{"compound": "Ir(111)-(2×2) with 0.25 ML of O in fcc sites", "system": "Cl atom (in ClGe; bonded to Ge) of reacted GeCl4 (split into ClGe (on Ir) and 3 × Cl (on Ir)), adsorbed at an areal density of 0.98/nm²", "method": "r2SCAN+rVV10", "remark": "other products may be lower", "bond length Cl-Ge [Å]": 2.10, "height above the adsorbate-free surface's top heavy atom [Å]": 2.8}
{"compound": "Ru(0001)-(2×2) with 0.25 ML of O in hcp sites", "system": "Cl atom (in Cl2Ge; bonded to Ge, and to Ru of the surface) of reacted GeCl4 (split into Cl2Ge (on O and Ru) and 2 × Cl (on Ru)), adsorbed at an areal density of 0.99/nm²", "method": "r2SCAN+rVV10", "remark": "other products may be lower", "bond length Cl-Ge [Å]": 2.42, "bond length Cl-Ru (to the surface) [Å]": 2.48, "height above the adsorbate-free surface's top heavy atom [Å]": 1.3}